When a two-dimensional crystal of TiSnPt2Se8 in Cm, no. 8 (1 layer) is calculated with optB88-vdW (remark: doubtful: it includes the strain energy of another functional's geometry), the ΔHf is -0.41 eV atom⁻¹.
When ScNi3Ga2 in P63/mmc is calculated with SCAN+rVV10 (remark: doubtful: it includes the strain energy of another functional's geometry), the ΔHf is -0.61 eV atom⁻¹.
We ran WC on Hf2Zr2Ni3As8 in P-4m2, no. 115 (remark: doubtful: it includes the strain energy of another functional's geometry) and found that its ΔHf is -0.77 eV atom⁻¹.
We ran r2SCAN meta-GGA on SrHgO2 in R-3m, no. 166 and found that its ΔHf is -1.85 eV atom⁻¹.
When Sn3CdS4 in Pm-3m, no. 221 is calculated with LAK (remark: doubtful: it includes the strain energy of another functional's geometry), the ΔHf is -0.44 eV atom⁻¹.
When CaRuIrSi2 in I-4m2, no. 119 is calculated with r2SCAN+SOC, the ΔHf is -0.92 eV atom⁻¹.
When Cd2ZnS2Te in Imm2, no. 44 is calculated with r2SCAN+D4+SOC (remark: doubtful: it includes the strain energy of another functional's geometry), the ΔHf is -0.73 eV atom⁻¹.
We ran BEEF-vdW on Sc4AsSe4 in I4/m, no. 87 and found that its ΔHf is -1.55 eV atom⁻¹.